Formula, Symmetry, Case, Method, Remark, Result
polar orthorhombic (Pca21) Hf0.5Zr0.5O2 with Ge on 18.8% of the cation sites, -, "stress-free, one quasi-random Hf13Zr13Ge6O64 cell, uniform polarization reversal with oxygen crossing the cation planes, through Pbcm", DFT (LDA), not checked against measurements; the polar phase is strongly distorted, "ferroelectric switching barrier 168.4 meV per formula unit; ΔE between final and initial polarization states, E_final − E_initial, with dopants kept on their original sites -16.7 meV per formula unit; Psp (half the switching charge along c) 93.6 μC/cm2"
"free-standing HfO2 slab (parent phase: tetragonal P42/nmc, orientation: (101), cation layers: 4)", -, "hkl relative to a 3.6 Å × 3.6 Å × 5.2 Å cell, unpassivated", LDA on r²SCAN+rVV10 geometries, not checked against measurements, surface energy σ (mean of both faces) 1.47 J m-2; E_rel (reference: bulk monoclinic P21/c) 628.5 meV per cation; energy of the uncleaved crystal above the bulk monoclinic phase (space group P21/c) 114.6 meV per cation; abs(E_vac(top face) − E_vac(bottom face)) 0.00 eV
pristine Cu(111) after an uptake of 1.5 F atoms nm⁻², -, "recoil ejection of CuF from the surface, kick along the outward normal to the group CuF as a whole with ligands that it shared with its neighbours, which has 9 Cu-Cu and 2 F-Cu bonds to the surface and whose Cu lies 1.40 Å below the highest atom, 0.66 nm² cell at 0 K, one trajectory after a recoil of 5.423 eV", r²SCAN molecular dynamics, "may be off, as the trajectory didn't conserve energy well", instantaneous restoring force experienced by the CuF moiety at time 15.36 fs 1.66 eV/Å; instantaneous restoring force experienced by the CuF moiety at time 30.81 fs 1.64 eV/Å; instantaneous restoring force experienced by the CuF moiety at time 47.17 fs 1.45 eV/Å; instantaneous restoring force experienced by the CuF moiety at time 66.33 fs 1.48 eV/Å; instantaneous restoring force experienced by the CuF moiety at time 89.22 fs 1.09 eV/Å; instantaneous restoring force experienced by the CuF moiety at time 115.37 fs 0.60 eV/Å
α-alumina, -, "carbon substitutional on oxygen complexed with a silicon substitutional on aluminum (CO–SiAl), charge -1, atom: Al with 1 C at 1.86 Å and 5 O at 1.89 to 2.06 Å, 1.9 Å from the defect", PBEsol ΔSCF on r²SCAN geometries, "such values missed their lab check, which had only other elements", ΔEB(Al 2p) relative to the perfect crystal -1.66 eV
NiSi (nickel monosilicide), "Pnma, #62", "vacancy-assisted silver migration, Ni sublattice, paired with V_Ni, lattice parameters b < a < c, rich limits at the elemental references or the onset of spontaneous vacancy formation, other compounds not considered", PBEsol on r²SCAN geometries, the same calculation in r2SCAN missed its lab check; an upper bound; diffusion in real samples may be far faster, "activation energy of diffusion with equilibrium vacancies, Ni-rich 4.46 eV; activation energy of diffusion with equilibrium vacancies, Si-rich 3.28 eV"
the gas-phase dissociative electron attachment e⁻ + iPr → CH3CH + CH3⁻, -, parent molecule: isopropyl radical, CCSD(T)//ωB97X-D3(BJ), not checked against measurements; a ground state's spin is unsure, 0 K thermochemical limit for the reaction 4.10 eV
aqueous cleavage of the Si-Si bond of SiH(OH)-SiH2 in the ring SiH(OH)(SiH2)3 (a cluster model of amorphous silicon) by water, -, "model with 3 extra explicit waters, reacting directly in pure water without forming an adduct", ωB97M-V/SMD//B3LYP-D4, this method missed its lab check, Gibbs free energy of activation ΔG‡ at 25 °C for the greatest climb from the reactants or any previously reached minimum 63.0 kJ/mol; log10 of the reaction rate per bond in 1/s from the Eyring equation for pure water at 25 °C 1.8
"slab model of the orthorhombic Pca21 HfO2 (001) surface (free-standing, 6 cation layers)", -, "polar axis c, 1×2 cell, with 2 × (OH⁻ added on the positive face and H⁺ added on the negative face), doped with 1 Ta for Hf and 1 N for O per 52 Å² cell, dopants in the outermost cation layer at the polarization's positive face", one-shot HSE06 on r²SCAN+rVV10 orbitals and geometries, not checked against measurements; includes a lasting rearrangement of the host; sensitive to the arrangement of H; the k-mesh can miss a band edge, ionisation energy of the positively polarised face 7.16 eV; ionization energy (IE) at the face with negative polarization charge 6.64 eV; electron affinity (positive polarization face) 1.80 eV; electron affinity (negative polarization face) 1.29 eV; calculated E_gap (counting any surface states) 5.35 eV